Calculated properties

formula & case & functional & remark & result \\
\hline
dried amorphous SiO2, with strained, exposed Si and 1.4 free OH per nm² & C atom (bonded to 2 H, C and Al; one of 3 alike) of intact adsorbed AlEt3, coverage 0.69 per nm² & r2SCAN+rVV10 & one small patch, and a learned potential made the glass; the surface is metastable, as it has a lower form; at best metastable, as a reacted form is lower & carbon–hydrogen bond length 1.10 Å; carbon–carbon bond length 1.54 Å; carbon–aluminum bond length 1.98 Å; height above the topmost non-hydrogen atom of the adsorbate-free surface -0.1 Å \\
Ru(0001), with a quarter layer of O in hcp hollows (2×2) & C atom (bonded to H and C, and to 2 Ru of the surface; one of 2 alike) of intact adsorbed C2H2, coverage 0.99 per nm² & r2SCAN+rVV10 & - & carbon–hydrogen bond length 1.09 Å; carbon–carbon bond length 1.39 Å; minimum C–Ru bond distance to the substrate 2.04 Å; maximum C–Ru bond distance to the substrate 2.16 Å; height above the topmost non-hydrogen atom of the adsorbate-free surface 0.6 Å \\
(0001) surface of β-Si$_3$N$_4$ with OH and NH coverages of 6.0 and 6.0 nm⁻² & C atom (bonded to 2 H, C and Al; C-C 1.54 Å, C-Al 1.97 Å; one of 2 alike) of intact adsorbed AlEt3, adsorbate coverage of 0.67 per nm² & r2SCAN+rVV10 & the surface is metastable, as it has a lower form & carbon–hydrogen bond length 1.10 Å; height above the topmost non-hydrogen atom of the adsorbate-free surface 2.4 Å \\
Cl-covered Si(100)-p(2×1) with all dimers doubly occupied (one Cl per dimer Si) & C atom (in CH3; bonded to 3 H, and to Si of the surface) of reacted ZnMe2 (split into CH3ClZn (with Cl from the slab, with no bond to the surface) and CH3 (on Si)), adsorbate coverage of 0.85 per nm² & r2SCAN+rVV10 & other products may be lower & carbon–hydrogen bond length 1.09 Å; interatomic distance of the C-Si bond (adsorbate to substrate) 1.88 Å; height above the topmost non-hydrogen atom of the adsorbate-free surface -0.1 Å \\
bare (001) surface of monoclinic HfO$_2$ & C atom (bonded to 2 H, C and Al; one of 2 alike) of intact adsorbed AlEt3, adsorbate coverage of 0.95 per nm² & r2SCAN+rVV10 & the surface is metastable, as it has a lower form; at best metastable, as a reacted form is lower & carbon–hydrogen bond length 1.10 Å; carbon–carbon bond length 1.53 Å; carbon–aluminum bond length 1.97 Å; height above the topmost non-hydrogen atom of the adsorbate-free surface 2.8 Å \\
clean α-Al$_2$O$_3$(1$\bar{1}$02) slab & C atom (bonded to 3 H and Si; one of 3 alike) of intact adsorbed SiMe3Cl, adsorbate coverage of 0.82 per nm² & r2SCAN+rVV10 & at best metastable, as a reacted form is lower & carbon–hydrogen bond length 1.09 Å; carbon–silicon bond length 1.86 Å; height above the topmost non-hydrogen atom of the adsorbate-free surface 2.7 Å \\